| Compound | Space group | Theory | net magnetization [μB per atom] |
|---|---|---|---|
| monoclinic LaYGaN3 | No. 15 | r2SCAN+rVV10 | 0.00 |